gaseous TiH4, name: titanium tetrahydride | ωB97M-V//ωB97X-D3(BJ) (remark: not checked against measurements) | vertical IE: 11.29 eV | vertical electron affinity: 1.40 eV | AEA: 1.79 eV | vertical photodetachment energy of the anion: 2.04 eV
gaseous ZrF4(NMe3), name: tetrafluoro(trimethylamine)zirconium | PBE0-D3(BJ)//ωB97X-D3(BJ) (remark: not checked against measurements) | vertical IE: 10.46 eV | ionization energy (adiabatic, cation in loosely held pieces): 8.40 eV